Calculated properties

We ran r²SCAN on HfV2O7 (Pa-3) and found that its incompressibility is 79 GPa. We ran r²SCAN on La2NiCu2 (Cmcm) and found that its incompressibility is 62 GPa.